Computed values

1. CaYRh₄Ge₄ in No. 65, Ir atom occupying a Rh lattice site, substitution level 1/12: PBEsol N(E) within ~0.4 eV of EF 0.426 states/eV per atom
2. Y₂ZrPd₉ in No. 123: HSE12s N(E) within ~0.4 eV of EF 0.201 states/eV per atom
3. HfTaPd₆ in No. 194, neutral Pd on the Hf site, supercell size: 32 atoms: r2SCAN+D3(BJ) N(E) within ~0.4 eV of EF 0.359 states/eV per atom
4. Ti₄RuNi₃Si₄ in No. 6, neutral Si on the Ti site (site 2 of 4), supercell size: 24 atoms: r2SCAN+SOC N(E) within ~0.4 eV of EF 0.579 states/eV per atom